Calculated properties

Crystal; Space group; Case; Method; Remark; Highest phonon wavenumber at q = 0 (without LO–TO splitting) [cm⁻¹]
In2AgAsS2; I-4m2; P = 2 GPa; HSE06; without LO-TO splitting; 310
Nb7Au; P4/mmm; at 8 GPa; r2SCAN; without LO-TO splitting; 258
D03 Fe3Ge; -; uniaxial ε_[111] = +2.4%, ε_⊥ = 0; PBEsol; without LO-TO splitting; 264
TaNiSb; P63/mmc; -; PBEsol; without LO-TO splitting; 214
Sc2MgO4; Cmcm; -; r2SCAN; without LO-TO splitting; 678
Au2C; P63/mmc; -; PET-OMat-S (machine-learned potential); without LO-TO splitting; 233
Sr2Bi2O7; Imma; -2.4% uniaxial strain along [001], other dimensions held; PBEsol; without LO-TO splitting; 669
BeCd2STe2; P63mc; -; PBEsol; without LO-TO splitting; 578
NbTi3C4; R-3m; -; GFN1-xTB (tight binding); without LO-TO splitting; 620
TiZrSr2O6; C2/m; -; PBEsol; without LO-TO splitting; 805
SnAuAs; P3m1; -; HSE06; without LO-TO splitting; 121
CoFeCrGe; F-43m; -; PBEsol; "doubtful; without LO-TO splitting"; 272